DFT results

## Ba(N3)2 (barium azide) (space group P21/m, #11)
revPBE results
optical dielectric constant: 2.85